When Si$_{0.56}$Ba$_{0.31}$Zr$_{0.13}$O$_{1.358}$N$_{0.221}$ glass is calculated with r²SCAN (remark: a learned potential made the glass), the static relative permittivity is 10.6. When Si$_{0.89}$Sr$_{0.11}$O$_{1.569}$N$_{0.214}$ glass is calculated with a learned potential, the density (d) is 2.594 g/cm3, the number density (ρ$_{N}$) is 69.28 atoms/nm³ and the average cation coordination is 4.299. We ran r2SCAN+rVV10 on amorphous Ge50Si11Te39 (remark: a learned potential made the glass) and found that its mass per unit volume is 5.131 g/cm3, its Young's modulus (Y) is 39.1 GPa, its average CN is 3.23, its mean bond length ⟨d⟩ is 2.576 Å and its formation energy E$_{f}$ is 0.0992 eV atom⁻¹. We ran r2SCAN+rVV10 on amorphous Si81Zn19 oxide (remark: a learned potential made the glass) and found that its mass per unit volume is 2.527 g/cm3, its Young's modulus (Y) is 57.3 GPa, its average cation CN is 3.94, its mean bond length ⟨d⟩ is 1.681 Å and its formation energy E$_{f}$ is -2.76 eV atom⁻¹. When amorphous C84Si16 at 2.243 g/cm³ is calculated with r2SCAN+rVV10 (remark: a learned potential made the glass), the Young's modulus (Y) is 225 GPa, the average CN is 3.29, the mean bond length ⟨d⟩ is 1.622 Å, the formation energy E$_{f}$ is 0.552 eV atom⁻¹ and the hydrostatic stress (compression positive) is -3.0 GPa. We ran r²SCAN on Zr$_{0.66}$Hf$_{0.28}$La$_{0.06}$O$_{1.507}$N$_{0.309}$ glass (remark: a learned potential made the glass) and found that its static relative permittivity is 23.5. When (SiO$_{2}$)$_{0.57}$(MgO)$_{0.43}$ glass is calculated with r²SCAN (remark: a learned potential made the glass), the static relative permittivity is 6.45. We ran r2SCAN+rVV10 on Si$_{0.9}$Ba$_{0.1}$O$_{0.671}$N$_{0.82}$ glass (remark: a learned potential made the glass) and found that its mass per unit volume is 3.146 g/cm3, its Young's modulus (Y) is 142 GPa, its average cation CN is 4.34, its mean bond length ⟨d⟩ is 1.912 Å and its formation energy E$_{f}$ is -1.90 eV atom⁻¹. When (In$_{2}$O$_{3}$)$_{0.518}$(Ga$_{2}$O$_{3}$)$_{0.3}$(SnO$_{2}$)$_{0.182}$ glass is calculated with r2SCAN with HSE06's shift (remark: a learned potential made the glass), the real part of the refractive index at 633 nm is 2.060. When amorphous Si72B20Al8 oxynitride with 46% N is calculated with r2SCAN with HSE06's shift (remark: a learned potential made the glass), the theoretical Tauc band gap is 4.93 eV and the real part of the refractive index at 633 nm is 1.729. We ran r2SCAN+rVV10 on Si$_{70}$C$_{8}$N$_{22}$ glass (at.%, 2.566 g/cm3) (remark: a learned potential made the glass) and found that its Young's modulus (Y) is 154 GPa, its mean bond length ⟨d⟩ is 2.080 Å, its formation energy E$_{f}$ is -0.157 eV atom⁻¹ and its hydrostatic stress (compression positive) is -1.3 GPa. When amorphous Sn40Ga38Zn22 oxide is calculated with r2SCAN with HSE06's shift (remark: a learned potential made the glass), the theoretical Tauc band gap is 2.50 eV and the real part of the refractive index at 633 nm is 1.986.